{"compound": "As6 Hf4 Pb1 Si1", "space_group": "I-42m, No. 121", "method": "r²SCAN", "bulk modulus K [GPa]": 114}